First-principles data

non-crystalline Ga-Zn oxide of metal composition Ga:Zn = 1:5, Zn atom (neighbours O at 1.94, 1.95, 2.09 and 2.26 Å; nearest metal Zn at 2.78 Å; 2.32 Å from the defect) at an O vacancy (charge +1; the missing O was bonded to 4 Zn; nearest metals Zn at 1.8 Å, Zn at 2.3 Å, Zn at 2.5 Å, Zn at 2.7 Å and Zn at 3.1 Å)
functional: HSE06 on r2SCAN geometries
remark: not checked against measurements; a learned potential made the glass; it may ionize in a larger cell; the isotropic part lacks core polarization; this form is never the stable one in HSE06
isotropic HFCC of ⁶⁷Zn: 14.6 MHz
principal ⁶⁷Zn hyperfine coupling constant of smallest magnitude: 12.6 MHz
intermediate-magnitude ⁶⁷Zn A-tensor principal component: 13.5 MHz
⁶⁷Zn HFC tensor principal value of greatest magnitude: 17.6 MHz

reduced-density amorphous InGaZnO4 (ρ = 4.75 g cm⁻³), Zn atom (neighbours O at 1.88, 1.91 and 1.96 Å; H at 1.57 Å; nearest metal Ga at 2.86 Å; 1.57 Å from the defect) at interstitial H (charge 0; as H on metal; nearest metals Zn at 1.6 Å, Ga at 3.5 Å, Ga at 4.1 Å, Ga at 4.2 Å and In at 4.4 Å)
functional: LAK on r2SCAN geometries
remark: a learned potential made the glass; the isotropic part lacks core polarization; this form is never the stable one in HSE06
isotropic HFCC of ⁶⁷Zn: -71.0 MHz
principal ⁶⁷Zn hyperfine coupling constant of smallest magnitude: -47.0 MHz
intermediate-magnitude ⁶⁷Zn A-tensor principal component: -61.0 MHz
⁶⁷Zn HFC tensor principal value of greatest magnitude: -105 MHz

amorphous In-Ga-Zn oxide (In:Ga:Zn = 1:1:2), Zn atom (neighbours O at 1.89, 1.95 and 1.96 Å; nearest metal Ga at 2.77 Å; 1.9 Å from the defect) at an O vacancy (charge +1; the missing O was bonded to 1 In, 1 Ga and 2 Zn; nearest metals Ga at 1.9 Å, Zn at 1.9 Å, In at 2.1 Å, Zn at 2.4 Å and In at 3.3 Å)
functional: r2SCAN
remark: not checked against measurements; a learned potential made the glass; it may ionize in a larger cell; the isotropic part lacks core polarization; this form is never the stable one in HSE06
isotropic HFCC of ⁶⁷Zn: 40.8 MHz
principal ⁶⁷Zn hyperfine coupling constant of smallest magnitude: 33.8 MHz
intermediate-magnitude ⁶⁷Zn A-tensor principal component: 35.4 MHz
⁶⁷Zn HFC tensor principal value of greatest magnitude: 53.1 MHz

non-crystalline Ga-Zn oxide of metal composition Ga:Zn = 1:1, Zn atom (neighbours O at 1.89, 1.93, 1.97 and 2.03 Å; nearest metal Zn at 2.96 Å; 5.11 Å from the defect) at an O vacancy holding one H (charge 0; as H on metal; the missing O was bonded to 2 Ga and 1 Zn; nearest metals Ga at 1.9 Å, Ga at 1.9 Å, Zn at 2.0 Å, Ga at 3.6 Å and Ga at 3.6 Å)
functional: HSE06 on r2SCAN geometries
remark: not checked against measurements; a learned potential made the glass; it may ionize in a larger cell; the isotropic part lacks core polarization; this form is never the stable one in HSE06
isotropic HFCC of ⁶⁷Zn: 14.6 MHz
principal ⁶⁷Zn hyperfine coupling constant of smallest magnitude: 13.3 MHz
intermediate-magnitude ⁶⁷Zn A-tensor principal component: 13.9 MHz
⁶⁷Zn HFC tensor principal value of greatest magnitude: 16.6 MHz